- a-SiO<sub>2</sub> after densification, one NH3 molecule, at rest in the lowest-energy site of one cell, centered 2.07 Å from the nearest atom of the pristine glass, shortest contact H–O 1.91 Å: r2SCAN+rVV10 (remark: the glass is a bond-switching model) sum of the net Bader charges of the molecule's atoms 0.05 e, greatest distance between bonded atoms of the molecule 1.032 Å, maximum host-atom displacement 0.60 Å, glass-network distortion energy ΔE<sub>dist</sub> 1.78 eV
- bridged organosilica glass (SiCOH) with 25% CH<sub>2</sub> and 75% O bridges (simulated as Si<sub>32</sub>C<sub>16</sub>O<sub>48</sub>H<sub>32</sub>), one CH4 molecule, energetically preferred site in one glass model, centered 2.81 Å from the nearest atom of the unperturbed network, closest approach H–H at 2.49 Å, guest at rest: r2SCAN+rVV10 (remark: the glass is a bond-switching model) sum of the net Bader charges of the molecule's atoms 0.00 e, greatest distance between bonded atoms of the molecule 1.093 Å, maximum host-atom displacement 0.12 Å, glass-network distortion energy ΔE<sub>dist</sub> 0.00 eV